DFT results

r²SCAN+rVV10 run on CaAl2Si2-type Mg2BaAs2, electron self-trapping (remark: no self-trapped carrier was found) finished: self-trapping energy E_ST = 0.00 eV
hybrid DFT (HSE06) run on baryte (BaSO4), (210) facet, top layer O, then O and BaSO2, from the bulk band edges finished: electron affinity χ = 0.46 eV
hybrid DFT (HSE06) run on (112)-oriented CuSrPS4 surface (#82), top layer S, then 2 S, from the bulk band edges finished: electron affinity χ = 2.73 eV
r²SCAN+rVV10 with HSE06 band edges run on InS (#160), Cl substitutional on S, Wyckoff position 3a at (0, 0, 0.29), chemical potentials most favourable to the defect (remark: further charges may be stable) finished: formation energy with the Fermi level at midgap = 0.56 eV
DFT (r2SCAN) run on (172)-oriented Sn2IF3 surface (#63), top layer Sn2IF3, then Sn2IF3, from the bulk band edges finished: E_vac − E_VBM = 5.69 eV
r²SCAN with HSE06 band edges run on huntite CaMg3C4O12, Ca self-interstitial (remark: further charges may be stable) finished: unpaired-electron count n_unp at a net charge of +2 = 0.00, unpaired-electron count n_unp at a net charge of +1 = 1, unpaired-electron count n_unp at a net charge of 0 = 0.00
r²SCAN+rVV10 run on (101)-oriented GaAgTe2 surface (#115), top layer AgGa, then Te and, on the other side, top layer Te, then Te and AgGa finished: mean surface energy γ = 0.54 J m⁻², mean direction-averaged surface stress (tensile positive) = 0.5 N/m
r²SCAN+rVV10 run on (110)-oriented Ca4P2Te surface (#122), top layer half a layer of Ca, then P, Ca, Te, Ca, P, 2 Ca and P finished: outward displacement of the outermost Ca atoms relative to the slab centre = -0.16 angstrom
r²SCAN+rVV10 with HSE06 band edges run on LiRb5O2Te (#123), Te vacancy, at the chemical potential limit most favorable to the defect (remark: further charges may be stable) finished: ΔE_f(q = +2) with the Fermi energy at the VBM = -1.78 eV, ΔE_f(q = +1) with the Fermi energy at the VBM = -1.21 eV
DFT (r2SCAN) run on 3R-CuYO2, self-trapped hole (STH) finished: self-trapping energy E_ST = 0.17 eV, E_t − E_v = 0.60 eV, structural distortion energy ΔE_dist = 0.43 eV, hopping barrier = 0.03 eV
r²SCAN+rVV10 with HSE06 band edges run on Ba2CaTe3 (P-3m1), K on Ba's site (remark: further charges may be stable) finished: zero-phonon line for electron capture in charge state 0 = 1.97 eV, relaxation energy E_rel (electron capture, initial charge 0) = 0.35 eV, average phonon energy for electron capture in charge state 0 = 17 meV, lower limit of the Huang-Rhys parameter for electron capture at q = 0 = 21.1, classical energy barrier to non-radiative electron capture by the defect in charge state 0 = 1.89 eV, PL peak position for radiative electron capture by the 0 charge state = 1.62 eV
hybrid DFT (HSE06) run on (100)-oriented Rh2CdO4 surface (#227), top layer half a layer of Cd, then 2 O, from the bulk band edges finished: E_vac − E_VBM = 5.37 eV